According to DFT-r2SCAN, MnNa$_{2}$GeS$_{4}$ (I$\bar{4}$) has a net moment of 0.00 μB per atom.
According to DFT-r2SCAN, Hf2VFe5B2 (P4/mbm) has a net moment of 0.03 μB per atom.